CaIrP (space group #109)
functional: SevenNet-l3i5 (machine-learned potential)
shear modulus (Hill average): 24.41 GPa
Young's modulus (Hill average): 68.28 GPa
elastic constant C11: 133.5 GPa
elastic constant C12: 80.06 GPa
elastic constant C13: 113.3 GPa
elastic constant C33: 187.4 GPa

KNaGe2As2 (space group P3m1), (11-20) surface, 5.7 Å film
functional: DFT (r2SCAN)
calculated smallest direct gap: 1.300 eV

La8Rh5Co (space group #82), Ru atom occupying a Rh lattice site (RuRh) (site 1 of 2), 1 in 10
functional: PET-OMat-S (machine-learned potential)
substitution energy: 1.19 eV

RbSe (space group #157), Rb-site K (site 1 of 2), 1 in every 18 substituted
functional: hybrid DFT (HSE06)
substitution energy: -0.02 eV

Nb3Ru4Al (space group P4/mmm), (110) surface, 8.7 Å film
functional: DFT-PBEsol
surface energy: 2.36 J/m2

Ba2Sr4Bi3O2 (space group #139)
functional: MACE-MPA-0 (machine-learned potential)
volume: 33.6 Å³/atom

TaNb3W5 (space group #44)
functional: hybrid DFT (HSE06)
formation energy: -0.05 eV/atom

Na4Li4HfSnO8 (space group P-1)
functional: MACE-MPA-0 (machine-learned potential)
elastic Debye temperature: 446.0 K

TiRuSi (space group #62), (100) face, 6.0 Å film
functional: PET-MAD-S 1.6 (machine-learned potential)
surface energy: 2.71 J/m2

V4CuNi3 (space group #42)
functional: DFT-PBEsol
formation energy: -0.10 eV/atom

K2CuO2 (space group #139)
functional: OFR2
density of states within about 0.2 eV of the Fermi level: 0.829 states/eV per atom
spin polarisation near the Fermi level: -100 %
largest spin moment on one atom: 0.357 μB

InAl3AsSb3 (space group Amm2)
functional: hybrid DFT (HSE06)
calculated widest gap near the Fermi level: 1.000 eV
calculated gap between filled and empty levels: 1.000 eV